First-principles data

When Pt2CuAl4 (P4/mmm) is calculated with PET-MAD-S 1.6 (machine-learned potential), the wavenumber of the lowest-lying optical phonon at the Brillouin zone centre (negative if imaginary) is 88.66 cm⁻¹. We ran hybrid DFT (HSE06) on IrLiCs2Cl6 (Fm-3m) and found that its calculated VBM–CBM gap is 2.99 eV. We ran LAK on Ge3Si (P-4m2) (at 4 GPa) and found that its orientationally averaged effective hole mass (harmonic average) is 0.152 mₑ. We ran SevenNet-l3i5 (machine-learned potential) on Cd4HgSeTe4 (R3m) (+1.5% biaxial strain in the (0001) plane, other dimensions held) (remark: without LO-TO splitting) and found that its top zone-centre optical mode is 161 cm⁻¹. When Ag4BrCl3 (Amm2) is calculated with DFT-PBEsol, the conduction-band effective mass is 0.25 mₑ. We ran DFT-PBEsol on Al2BiLaO6 (Imm2) (+3% uniaxial strain along [100], other dimensions held) (remark: without LO-TO splitting) and found that its top zone-centre optical mode is 703 cm⁻¹. We ran DFT (r2SCAN) on Si5GeS12 (C2) and found that its relative permittivity ε_r (electronic contribution, averaged over directions) is 4.073 and its n_∞ (orientational average) is 2.018. We ran DFT-PBEsol on TaPd2 (Immm) (-1.5% biaxial strain in the (100) plane) and found that its wavenumber of the lowest-lying optical phonon at the Brillouin zone centre (negative if imaginary) is 124.9 cm⁻¹. When RhMgNaH6 (F-43m) is calculated with MACE-MPA-0 (machine-learned potential), the polycrystalline shear modulus in the Voigt-Reuss-Hill approximation is 31.19 GPa, the polycrystalline Young's modulus (Hill) is 78.00 GPa, the c11 is 93.15 GPa, the c12 is 31.54 GPa, the c44 is 31.45 GPa and the Poisson's ratio ν_H in the Hill approximation is 0.250. We ran DFT-PBEsol on InY5 (P4/mmm) and found that its electronic density of states near the Fermi level (within about 0.4 eV) is 1.283 states/eV per atom and its frequency of the highest optical mode at Γ in the computed cell is 162.3 cm⁻¹. When ScGeNO2 (Imma) is calculated with DFT (r2SCAN), the orientationally averaged effective hole mass (harmonic average) is 0.717 mₑ. When CuAu-type MgIn is calculated with DFT-PBEsol, the phonon-limited basal-plane resistivity at room temperature is 5.009 μΩ·cm, the c-axis electron-phonon resistivity at room temperature is 6.046 μΩ·cm, the λ_ep is 0.492 and the mean free path l_e of conduction electrons at room temperature is 15.07 nm. We ran DFT-PBEsol on NiB4 (R-3m) (+1% biaxial strain in the (0001) plane) (remark: without LO-TO splitting) and found that its top zone-centre optical mode is 951 cm⁻¹. We ran r²SCAN+D3(BJ) on In3GaSe4 (R3m) (+3% biaxial strain in the (0001) plane) and found that its strain component in the direction normal to (0001) is -2.280 %. When lanthanum lutetium oxide (LaLuO3) (P-6m2) is calculated with DFT (r2SCAN), the conduction-band effective mass is 0.53 mₑ. When lautite (CuAsS) (Pnma) is calculated with DFT (r2SCAN), the electronic density of states near the Fermi level (within about 0.4 eV) is 0.071 states/eV per atom. We ran DFT-PBEsol on Ga7NSb6 (I-4m2) and found that its wavenumber of the lowest-lying optical phonon at the Brillouin zone centre (negative if imaginary) is -117.2 cm⁻¹. We ran DFT-PBEsol on PbSi7C8 (R3m) (remark: without LO-TO splitting) and found that its top zone-centre optical mode is 930 cm⁻¹. When Mo2LaSi2C (P4/mmm) is calculated with hybrid DFT (HSE06), the bulk modulus K is 184 GPa. We ran hybrid DFT (HSE06) on BeRbAs (P-6m2) and found that its wavenumber of the lowest-lying optical phonon at the Brillouin zone centre (negative if imaginary) is 80.82 cm⁻¹. We ran DFT-PBEsol on In3PtLa (I4mm) and found that its E_form is -0.61 eV per atom. When AlInPAs (Pmm2) (+1.5% uniaxial strain along [001], other dimensions held) is calculated with r²SCAN+D3(BJ), the E(ε) − E(0) is 1.780 meV per atom and the uniaxial stress σ (positive in tension) is 1.583 GPa. We ran vdW-DF2 on GaCdSc2 (Immm) and found that its electronic density of states near the Fermi level (within about 0.4 eV) is 0.775 states/eV per atom. When CaYSe2 (P4/mmm) is calculated with SCAN+rVV10, the V/N is 24.5 Å^3/atom.